Task: estimate the ωB97M-V//ωB97X-D3(BJ) result for gaseous GeCl2(OH) (name: dichloro(hydroxo)germanium) (remark: not checked against measurements).
Answer: ionisation energy (vertical) 9.45 eV, IE_ad 8.24 eV, vertical electron affinity 2.48 eV, adiabatic electron affinity EA_ad 3.57 eV and vertical photodetachment energy of the anion 4.39 eV

Q: What does r²SCAN-D4//ωB97X-D3(BJ) give for gaseous IrH2Cl (name: chlorodihydridoiridium) (remark: not checked against measurements)?
A: The ionisation energy (vertical) is 9.00 eV, the IE_ad is 8.96 eV, the vertical electron affinity is 1.39 eV, the adiabatic electron affinity EA_ad is 2.45 eV and the vertical photodetachment energy of the anion is 2.73 eV.